crystal, space group, method, mean Bader charge (Co) [e], mean Bader charge (Cr) [e], mean Bader charge (Te) [e]
CoCrTe2, #14, r2SCAN+rVV10, 0.17, 0.90, -0.53